Calculations on SiH3SiH2 adsorbed on Co/Si-terminated CoSi(100) precovered with 3.4 CH2CHCH2 per nm² (1.17 nm² cell) with rev-vdW-DF2 (remark: the layer rearranges into a higher form than its reference, and a lower one may exist) yield a minimum adsorbate–surface Si–Co distance of 2.25 angstrom, a shortest adsorbate-surface Si-Si bond length of 2.56 angstrom, a minimum adsorbate–surface H–Co distance of 1.51 angstrom, a maximum Si–H bond distance in the adsorbate of 1.76 angstrom and a d_Si–Si of the adsorbed species of 2.49 angstrom.
With rev-vdW-DF2, we obtain for SiHCl₂ adsorbed on Si-terminated CoSi₂(111) precovered with 9.0 Cl per nm² (1.12 nm² of surface per periodic cell) (remark: may include a further rebuilding of the surface) a minimum adsorbate–surface Si–Co distance of 2.35 angstrom, a length of the Cl–Si bond in the adsorbed state of 2.10 angstrom and a length of the Si–H bond in the adsorbed state of 1.49 angstrom.